compound, case, functional, remark, "ΔEB(Ga 1s, initial state) with respect to the pristine-film Ga average [eV]", initial-state ΔBE(Ga 1s) vs. the same atom without the defect [eV]
amorphous InGaZnO4 of low density (5.53 g/cm³), "Ga atom (bonded to 4 O; 2.84 Å from the defect) at an O vacancy (charge 0; the missing O was bonded to 1 In, 1 Ga and 1 Zn; nearest metals Ga at 1.5 Å, Zn at 1.7 Å, In at 2.1 Å, Ga at 2.8 Å and Ga at 3.3 Å)", DFT (r2SCAN), not checked against measurements; a learned potential made the glass; with the core hole its sign may differ, 0.42, -0.05